Task: estimate the HSE06 result for Ti₂TaNbNi₂Ga₁₀ [No. 139].
Answer: near-Fermi-level density of states (DOS, window half-width ≈ 0.4 eV) 0.510 states/eV per atom

Q: What does PBEsol give for CoAg₇ [No. 225] (remark: not the ground state)?
A: The bulk modulus is 122 GPa.

Q: What does AM05 give for In₂Ga₂PSb₃ [No. 99] (remark: doubtful: it includes the strain energy of another functional's geometry)?
A: The formation energy is 0.1 eV/atom.

Q: What does r2SCAN give for Nb₁₆CuPt [No. 65] (+2.4% biaxial strain in the (010) plane)?
A: The volume per atom is 18 Å3/atom.

Task: estimate the r2SCAN result for Lu₆Ga₂N [No. 225].
Answer: volume per atom 22 Å3/atom

Task: estimate the MACE-MPA-0 (machine-learned potential) result for Ru2PtCu4Al3 [P3m1].
Answer: formation energy 0.0 eV/atom

Q: What does r2SCAN give for La₃TaS₇ [No. 63] (remark: doubtful)?
A: The reciprocal of the direction-averaged inverse hole effective mass is 1.424 m0.

Q: What does PBEsol give for CsRbMgH₄ [No. 63]?
A: The volume per atom is 18 Å3/atom.

Q: What does GAM give for PuSi [No. 62]?
A: The near-Fermi-level density of states (DOS, window half-width ≈ 0.2 eV) is 2.993 states/eV per atom, the DOS spin polarization near E_F is 92.82 % and the largest single-site spin moment (m_max) is 5.535 μB.

Q: What does PET-OMat-S (machine-learned potential) give for IrCo₂CuAl₄ [No. 166] (remark: without LO-TO splitting)?
A: The maximum zone-center phonon frequency (no LO-TO splitting) is 345 cm^-1.

Q: What does rVV10 give for alpha-tetrathiafulvalene (C6H4S4) [P21/c]?
A: The reciprocal of the direction-averaged inverse hole effective mass is 2.032 m0.

Task: estimate the HSE06 result for La₂Rh₄FeBi₃ [No. 115] (remark: not the ground state).
Answer: volume per atom 22 Å3/atom